Calculated properties

Q: What does Boltzmann equation in the hybrid HSE06 give for ilmenite-type MgMnO3 (remark: without scattering by spins)?
A: The anisotropy factor κ_lat(max)/κ_lat(min) at T = 300 K from the BTE with the HSE06 hybrid functional is 1.40, the lowest principal lattice thermal conductivity κ_lat at T = 300 K with the HSE06 hybrid functional is 16.74 W/m·K and the average κL at 300 K (HSE06, BTE) is 21.26 W/m·K.

Q: What does r2SCAN+rVV10 give for MgInAlS4 (space group I-4, #82)?
A: The bulk modulus K is 40 GPa.